Computed values

BaMg2(PO4)2 (space group R-3) was studied in HSE, where its calculated band gap E<sub>g</sub> equals 7.5 eV.